DFT results

| formula | space group | case | theory | remark | highest phonon wavenumber at q = 0 (without LO–TO splitting) [cm-1] |
|---|---|---|---|---|---|
| In2O | - | sheet | optB88-vdW | doubtful; without LO-TO splitting | 370 |
| orthorhombic Ta$_5$CrMn$_6$ | No. 71 | - | MACE-MPA-0 (machine-learned potential) | without LO-TO splitting | 266 |
| C3H6N8O | P21/c | at 1 GPa | rVV10 | without LO-TO splitting | 3293 |
| hexagonal GdLaO$_3$ | No. 194 | - | MACE-MPA-0 (machine-learned potential) | without LO-TO splitting | 510 |
| Hf8Ru3Au | P4/mmm | - | GGA-PBEsol | without LO-TO splitting | 184 |
| trigonal Au$_7$Ag$_2$ | No. 162 | - | MACE-MPA-0 (machine-learned potential) | without LO-TO splitting | 131 |
| trigonal ordered Cd$_{0.5}$Zn$_{0.5}$S$_{0.75}$Se$_{0.25}$ | No. 156 | - | PET-MAD-S 1.6 (machine-learned potential) | without LO-TO splitting | 333 |
| tetragonal TiZnPb$_2$ | No. 123 | - | WC | without LO-TO splitting | 179 |
| Ag7Cu | Fm-3m | - | SG4 | without LO-TO splitting | 197 |
| monoclinic ordered Ga$_{0.5}$Al$_{0.5}$As$_{0.25}$Sb$_{0.75}$ | No. 5 | - | MACE-MPA-0 (machine-learned potential) | without LO-TO splitting | 302 |
| monoclinic ZrNi$_3$Ge$_4$ | No. 6 | - | MACE-MPA-0 (machine-learned potential) | without LO-TO splitting | 252 |
| cubic LiScRhSb | No. 216 | - | BLYP | without LO-TO splitting | 338 |
| C10H10Cl4N2Pt | C2/m | at 2 GPa | r²SCAN+D3(BJ) | without LO-TO splitting | 3262 |
| trigonal Mg$_3$Cd$_2$ZnO$_6$ | No. 156 | - | MACE-MPA-0+D3(BJ) (machine-learned potential) | without LO-TO splitting | 583 |
| Sn3SSeTe | Cm, no. 8 | - | GGA-PBEsol | without LO-TO splitting | 191 |
| MnNiAl2 | P4/mmm | - | SevenNet-0 (machine-learned potential) | without LO-TO splitting | 323 |